At the r2SCAN+rVV10 level, the CoPt (001) [P4/mmm]/Rb2PtC2 (10-10) [P-3m1] interface shows a shortest interfacial contact distance of 3.60 Å and an interface dipole potential of 3.30 eV. According to r2SCAN+rVV10, the TiN (100) [Fm-3m]/SrZrO3 (010) [Pnma] interface has a shortest interfacial contact distance of 2.11 Å and an interface dipole potential of 0.302 eV. According to r2SCAN+rVV10, the YTaO4 (010) [P2/c]/Si (111) [Fd-3m] interface has a shortest interfacial contact distance of 1.71 Å. At the r2SCAN+rVV10 level, the LaPd3 (100) [Pm-3m]/ZnCr2O4 (100) [Fd-3m] interface shows a shortest interfacial contact distance of 2.39 Å and an interface dipole potential of -2.50 eV. According to r2SCAN+rVV10, the PtCoO2 (01-12) [R-3m]/TaRuSb (110) [F-43m] interface has a shortest interfacial contact distance of 2.01 Å and an interface dipole potential of 0.888 eV. According to r2SCAN+rVV10, the TiAl3 (001) [I4/mmm]/LaAlO3 (100) [Pm-3m] interface has a shortest interfacial contact distance of 1.98 Å and an interface dipole potential of 1.33 eV. At the r2SCAN+rVV10 level, the HoMg (111) [Pm-3m]/MoTe2 (0001) [P6_3/mmc] interface shows a shortest interfacial contact distance of 2.95 Å and an interface dipole potential of -1.45 eV. At the r2SCAN+rVV10 level, I4/mmm MoSi2(001) on Pnma P2O5(100) shows a shortest interfacial contact distance of 2.71 Å and an interface dipole potential of 0.201 eV. At the r2SCAN+rVV10 level, the HfB2 (11-20) [P6/mmm]/KZnF3 (100) [Pm-3m] interface, lattice match 2 shows a shortest interfacial contact distance of 1.50 Å and an interface dipole potential of -0.585 eV. At the r2SCAN+rVV10 level, the PtAl (111) [P2_13]/SrZnO2 (001) [Pnma] interface shows a shortest interfacial contact distance of 1.76 Å and an interface dipole potential of 1.37 eV. According to r2SCAN+rVV10, the Co (0001) [P6_3/mmc]/Bi2Te3 (0001) [R-3m] interface has a shortest interfacial contact distance of 2.65 Å and an interface dipole potential of 0.632 eV. According to r2SCAN+rVV10, the RuB2 (110) [Pmmn]/IrP3 (110) [Im-3] interface has a shortest interfacial contact distance of 1.98 Å and an interface dipole potential of 0.775 eV. According to r2SCAN+rVV10, the FeSe2 (010) [Pnnm]/SiO2 (100) [I-42d] interface has a shortest interfacial contact distance of 1.89 Å. At the r2SCAN+rVV10 level, the Al (110) [Fm-3m]/ScAl3N4 (010) [Cm] [wurtzite (11-20)] interface, lattice match 2 shows a shortest interfacial contact distance of 1.87 Å and an interface dipole potential of 1.53 eV. At the r2SCAN+rVV10 level, the IrO2 (110) [P4_2/mnm]/PtO2 (110) [Pnnm] interface shows a shortest interfacial contact distance of 1.97 Å and an interface dipole potential of -0.960 eV. According to r2SCAN+rVV10, P63/mmc Nb4AlC3(0001) on R-3m CuInO2(11-20) has a shortest interfacial contact distance of 2.05 Å and an interface dipole potential of 0.753 eV.